Computed values

Compound  Symmetry  Method  Result
BaIn2Sb2  R-3m  r²SCAN+rVV10  Re(ε) at 633 nm 16; imaginary part of the dielectric function at 633 nm 12
Nb4Ga2C  Fd-3m, #227  DFT-r2SCAN  ΔE_f -0.5 eV per atom
Li2MgTl  Fm-3m, #225  DFT-r2SCAN  Tl 6s electron count per atom (filled states) 1.6; Tl 6s-band center vs. E_F (occupied states) -6.79 eV; Tl 6p electron count per atom (filled states) 3.4; Tl 6p-band center vs. E_F (occupied states) -1.79 eV
FrLa3F10  Fm-3m, #225  DFT-r2SCAN  effective mass of electrons 5.80 m₀